Calculated properties

r²SCAN+rVV10 gives a free-standing (001) film of 3 cation layers cut from polar orthorhombic (Pca21) Hf0.5Zr0.5O2 (polar axis c, Hf and Zr in alternate planes, 1×2 cell, with 1 × (O²⁻ added on the positive face and O²⁻ taken off on the negative face) per 53 Å² cell) (remark: not checked against measurements; it may have no barrier to the lower form; only metastable; the k-mesh can miss a band edge) an electron affinity (from the bulk band edge, polarization's positive face) of 3.93 eV and an electron affinity (from the bulk band edge, polarization's negative face) of 3.17 eV.